Compound & Space group & Functional & Result & measured \\
\hline
NiIrGe₂ & P2₁/m, monoclinic & r²SCAN+rVV10 & crystal density 11.35 g/cm^3; energy above the lowest-energy combination of other phases 15 meV/atom; E_coh 5.49 eV atom⁻¹; DOS at the Fermi level 0.21 per eV per atom & - \\
LiAlTe₂ (lithium aluminum ditelluride) & I4̄2d, tetragonal & r²SCAN+rVV10 & crystal density 4.05 g/cm^3; energy above the lowest-energy combination of other phases -56 meV/atom; E_coh 3.42 eV atom⁻¹ & - \\
TiGaAlGe & P4/nmm & LDA & crystal density 6.07 g/cm^3; energy above the lowest-energy combination of other phases 46 meV/atom; DOS at the Fermi level 0.40 per eV per atom & - \\
TlScS₂ & R3̄m, rhombohedral & r²SCAN+rVV10 & crystal density 5.69 g/cm^3; energy above the lowest-energy combination of other phases -27 meV/atom; E_coh 4.78 eV atom⁻¹ & - \\
Cu₅Sn₄Sb₂ & P3̄m1, trigonal & r2SCAN & crystal density 7.91 g/cm^3; energy above the lowest-energy combination of other phases 53 meV/atom; E_coh 3.37 eV atom⁻¹; DOS at the Fermi level 0.39 per eV per atom & - \\
NaBi12AlTe21 & P3 & r²SCAN+rVV10 & crystal density 7.12 g/cm^3; E_coh 2.78 eV atom⁻¹; DOS at the Fermi level 0.483 per eV per atom & - \\
CaYGaSe₄ & Pnma, orthorhombic & r²SCAN+rVV10 & crystal density 4.36 g/cm^3; energy above the lowest-energy combination of other phases 6 meV/atom; E_coh 4.60 eV atom⁻¹ & - \\
TiGeTe₄ & Cmc2₁, orthorhombic & r²SCAN+D4 & crystal density 6.10 g/cm^3; energy above the lowest-energy combination of other phases 8 meV/atom & - \\
Rb₂Pd₃S₄ & Fmmm, orthorhombic & r2SCAN & crystal density 4.56 g/cm^3; energy above the lowest-energy combination of other phases -67 meV/atom; E_coh 3.71 eV atom⁻¹ & - \\
Rb2CdZnH2Te2 & P21/m & r²SCAN+rVV10 & crystal density 4.07 g/cm^3; energy above the lowest-energy combination of other phases 50 meV/atom; E_coh 2.40 eV atom⁻¹ & - \\
NaCa₃RuO₆ & R3̄c, rhombohedral & r2SCAN & crystal density 4.15 g/cm^3; energy above the lowest-energy combination of other phases -27 meV/atom; E_coh 5.25 eV atom⁻¹ & - \\
Ni₃In₂Sb & P6/mmm, hexagonal & r2SCAN & crystal density 8.57 g/cm^3; energy above the lowest-energy combination of other phases 76 meV/atom; E_coh 3.72 eV atom⁻¹; DOS at the Fermi level 0.67 per eV per atom & - \\
HfTa₂P & Cmcm, orthorhombic & r2SCAN & crystal density 13.83 g/cm^3; energy above the lowest-energy combination of other phases 5 meV/atom; E_coh 7.20 eV atom⁻¹; DOS at the Fermi level 0.39 per eV per atom & - \\
GeS₂ (germanium disulphide) & P3̄c1, trigonal & vdW-DF-cx & crystal density 3.66 g/cm^3; energy above the lowest-energy combination of other phases 73 meV/atom & GeS2 (orthorhombic, Fdd2): density = 2.942 g/cm³ (287 K) \\
CoBe4Si & F-43m & PBEsol & crystal density 4.08 g/cm^3; energy above the lowest-energy combination of other phases 12 meV/atom; DOS at the Fermi level 0.29 per eV per atom & - \\
Zr₄Ta₂Pd₁₆Ga₇ & P4/mmm, tetragonal & r2SCAN & crystal density 10.50 g/cm^3; energy above the lowest-energy combination of other phases 72 meV/atom; E_coh 4.93 eV atom⁻¹; DOS at the Fermi level 0.41 per eV per atom & - \\
Nb2Pd2Be15 & R-3m & r²SCAN+rVV10 & crystal density 4.78 g/cm^3; energy above the lowest-energy combination of other phases 59 meV/atom; E_coh 4.49 eV atom⁻¹; DOS at the Fermi level 0.26 per eV per atom & - \\
Sr3NiAs2S2 & Cmcm & r2SCAN & crystal density 3.75 g/cm^3; energy above the lowest-energy combination of other phases 236 meV/atom; E_coh 4.10 eV atom⁻¹ & - \\
Mn₃Pd₆Pb & P4/mmm, tetragonal & r2SCAN & crystal density 10.75 g/cm^3; energy above the lowest-energy combination of other phases 4 meV/atom; E_coh 4.16 eV atom⁻¹; DOS at the Fermi level 0.21 per eV per atom & - \\
Ga₂Ti₂Sn₂O₉ & Pbcn, orthorhombic & r2SCAN & crystal density 4.98 g/cm^3; E_coh 5.48 eV atom⁻¹ & - \\
half-Heusler HfPtSn & - & r2SCAN & crystal density 12.80 g/cm^3; E_coh 6.19 eV atom⁻¹ & - \\
IrPd₂Al₂Pb & P4/mmm, tetragonal & r2SCAN & crystal density 11.45 g/cm^3; E_coh 4.90 eV atom⁻¹; DOS at the Fermi level 0.262 per eV per atom & - \\
Sc₅GeNb₁₈S₃₆ & P312, trigonal & r2SCAN & crystal density 4.53 g/cm^3; energy above the lowest-energy combination of other phases 2 meV/atom; E_coh 5.63 eV atom⁻¹; DOS at the Fermi level 0.08 per eV per atom & - \\
PbHf₂O₅ & P2₁/c, monoclinic & r2SCAN & crystal density 9.69 g/cm^3; energy above the lowest-energy combination of other phases 33 meV/atom; E_coh 6.85 eV atom⁻¹ & - \\